* rutile tin dioxide, Mg_Sn, charge -1, spin 1/2, about Cs symmetry, nucleus: Sn with 6 O at 1.99 to 2.17 Å, 2.17 Å from the atom with the most spin: r2SCAN on HSE06 geometries (remark: the isotropic part lacks core polarization) isotropic ¹¹⁹Sn hyperfine coupling a 124 MHz, axial ¹¹⁹Sn hyperfine coupling b (A∥ = a + 2b) 5.52 MHz